Calculated properties

amorphous InGaZnO4 of low density (5.53 g/cm³), O atom (bonded to 2 Ga at 1.76 to 1.79 Å), defect-free, quenched sample 5
functional: DFT (r2SCAN)
remark: such values missed their lab check; a learned potential made the glass
¹⁷O NMR quadrupolar coupling parameter C_Q: -6.65 MHz
electric field gradient asymmetry parameter: 0.52

amorphous ternary oxide containing indium and zinc in a mole ratio of 1 to 1, O atom (of a hydroxyl; neighbours Zn at 2.04 Å (which has 4 O), Zn at 2.12 Å (4 O), Zn at 2.21 Å (5 O); H at 0.972 Å; 0.97 Å from the defect) at interstitial H (charge -1; as a hydroxyl; nearest metals Zn at 2.4 Å, Zn at 2.6 Å, Zn at 2.7 Å, Zn at 2.7 Å and Zn at 2.9 Å)
functional: DFT (r2SCAN)
remark: such values missed their lab check; a learned potential made the glass; it may ionize in a larger cell; metals trap two of the electrons, and in HSE06 such forms are almost never as stable as charge +1; includes a lasting rearrangement of the glass
¹⁷O NMR quadrupolar coupling parameter C_Q: -5.87 MHz
electric field gradient asymmetry parameter: 0.78

amorphous In-Ga-Zn-O (In:Ga:Zn = 4:2:3), O atom (bonded to 3 In; to 3 In and 1 Zn without the defect; 2.70 Å from the defect) at an O vacancy (charge +2; the missing O was bonded to 2 In and 1 Zn; nearest metals Zn at 2.0 Å, In at 2.4 Å, In at 2.6 Å, In at 3.1 Å and Zn at 3.1 Å)
functional: LAK on r²SCAN geometries
remark: such values missed their lab check; a learned potential made the glass
¹⁷O NMR quadrupolar coupling parameter C_Q: 3.35 MHz

amorphous In-Ga-Zn-O (In:Ga:Zn = 1:2:1), O atom (bonded to 1 In and 2 Zn; 2.78 Å from the defect) at an O vacancy holding one H (charge +1; as H on metal; the missing O was bonded to 1 Ga and 3 Zn; nearest metals Zn at 1.7 Å, Zn at 1.9 Å, Zn at 2.1 Å, Ga at 2.7 Å and In at 3.5 Å)
functional: LAK on r²SCAN geometries
remark: such values missed their lab check; a learned potential made the glass
¹⁷O NMR quadrupolar coupling parameter C_Q: 4.55 MHz

amorphous Ga-Zn oxide (Ga:Zn = 2:1), O atom (bonded to 1 Ga and 3 Zn at 1.96 to 2.02 Å), defect-free, quenched sample 2
functional: DFT (r2SCAN)
remark: such values missed their lab check; a learned potential made the glass
¹⁷O NMR quadrupolar coupling parameter C_Q: 3.30 MHz
electric field gradient asymmetry parameter: 0.27